Calculated properties

tetragonal BaSrZr2O6 [No. 121] was studied in PBE, where its lowest optical phonon at the zone centre (negative if imaginary) equals -52.25 cm⁻¹.
Within PET-MAD-S 1.6 (machine-learned potential), MgCd2SeTe2 [P3m1] is found to have a lowest optical phonon at the zone centre (negative if imaginary) of 27.37 cm⁻¹.